Simulation summary

[DFT-PBEsol] Cd1 Mg6 O8 Zn1 (#123), +2% [001] uniaxial strain, lateral dimensions fixed: electron effective mass m* = 0.26 m₀
[MACE-MPA-0 (machine-learned potential)] MgCu2-type ZrFe2, under uniaxial strain of -2.25% in the [110] direction: strain energy = 3.999 meV per atom, σ_uniaxial (tensile > 0) = -3.819 GPa
[PBE+D3(BJ)] VPtS2Se2 (C2/m), +2% uniaxial strain along [001]: net magnetization = 0.20 μB/atom
[DFT-PBEsol] C1 Si7 (#38), (100)-plane biaxial strain: +1.2%: electronic density of states near the Fermi level (within about 0.2 eV) = 0.112 states/eV per atom, strain energy = 3.344 meV per atom, mean in-plane stress (negative in compression) = 2.613 GPa
[DFT-r2SCAN] Mo1 S8 V2 W1 (#187), (0001)-plane biaxial strain: +1.5%: net magnetization = 0.17 μB/atom
[PET-OMat-S (machine-learned potential)] cobalt monoboride (#63), under uniaxial strain of +2.4% in the [100] direction: strain energy = 3.291 meV per atom, σ_uniaxial (tensile > 0) = 5.746 GPa
[SevenNet-0 (machine-learned potential)] Ba1 O6 Sr1 Zr2 (#38): mean atomic volume = 15.1 Å3/atom
[PBE+D3(BJ)] copper(II) bromide (#12): electronic density of states near the Fermi level (within about 0.2 eV) = 0.657 states/eV per atom, ⟨vF⟩ = 3.571 10⁵ m/s